TASK predicts that C on O's site near the interface of amorphous SiO2 on amorphous InGaZnO4 (1.2 Å into the amorphous SiO2 from interface 1) (remark: one site in one model; one charge is only metastable; includes a wider rearrangement of the stack; the same calculation in HSE06 missed its lab check) has a (+2/+1) charge transition level above the VBM of amorphous InGaZnO4 of 2.95 eV. r2SCAN meta-GGA gives an O vacancy with 2 N in place of 2 O beside it near the interface of amorphous Al2O3 on amorphous InGaZnO4 (distance from interface 1 into the amorphous InGaZnO4: 6.4 Å) (remark: one site in one model; the glass itself may hold the carrier; a nearby site is lower; a lower state of another sort isn't counted; includes a wider rearrangement of the stack; an unsure charge correction; the same calculation in HSE06 missed its lab check) a (+6/+5) charge transition level above the VBM of amorphous InGaZnO4 of 0.21 eV.